Ti2Mn2Rh2AlGe (P-4m2) / DFT (r2SCAN) / electronic density of states near the Fermi level (within about 0.2 eV) 0.655 states/eV per atom / spin polarization near E_F -89.13 % / highest spin moment of any atom 0.747 Bohr magnetons
Co2PtPd (Pmmm) / DFT (LDA) / net magnetic moment μ 1.08 Bohr magnetons per atom
orthorhombic perovskite YScO3, -2% uniaxial strain along [001] / HSE12s / theoretical band-gap energy 6.76 eV; vs expt.: YScO3 (phase not stated): band gap 5.8 eV (film, co-sputtered on Ge)
TiZr7 (Immm) / MACE-MPA-0 (machine-learned potential) / frequency of the lowest Γ-point optical mode (negative values denote imaginary frequencies) 45.10 cm⁻¹